Task: estimate the r2SCAN result for the B-Mg pair (B_Si–Mg_Si) in alpha-quartz silica in P3221, No. 154 (charge -1, C1 symmetry, local vibrational mode: the 2nd highest of 4).
Answer: mode kinetic energy fraction on the defect B 0.55, fraction of the mode's kinetic energy on one O atom 1.37 Å from the defect B atom 0.17, fractional contribution to the mode's kinetic energy from the larger contributor of 2 oxygen atoms 1.36 Å from the defect's boron 0.14, fractional contribution to the mode's kinetic energy from the smaller contributor of 2 oxygen atoms 1.36 Å from the defect's boron 0.04 and polar angle θ of the displacement relative to c (defect B) 65 deg

Task: estimate the RPBE//PBE0-D3(BJ) result for the gas-phase reaction SiI3N(C(CH3)(NCH(CH3)2))(CH(CH3)2) → SiI3N(C(CH3)(NCH(CH3)2))(CHCH3) + CH3 (remark: not checked against measurements).
Answer: reaction enthalpy ΔrH at T = 298 K 259.7 kJ mol⁻¹

Q: What does r2SCAN+rVV10 give for initially clean monoclinic ZrO2(-111) with 3.0 HCl per nm² adsorbed (surface area of 1.33 nm² per cell) (remark: from a provisional projection)?
A: The mean ICOHP of the intact Zr–O back bonds before modification, for surface Zr bonded to 1 Cl of the added atoms is -4.39 eV and the avg. ICOHP (Zr–O back bonds, intact), after modification, surface Zr bound to 1 added Cl is -4.09 eV.

Task: estimate the scalar-relativistic ωB97M-V result for an isolated pair of neutral Mn and Hg atoms (lowest electronic state found, spin-unrestricted) (remark: unlike r2SCAN's).
Answer: number of unpaired electrons (nα − nβ) at r = 0.6 Å 1, number of unpaired electrons (nα − nβ) at r = 0.7 Å 1, number of unpaired electrons (nα − nβ) at r = 0.8 Å 1, number of unpaired electrons (nα − nβ) at r = 0.9 Å 1 and number of unpaired electrons (nα − nβ) at r = 1.5 Å 3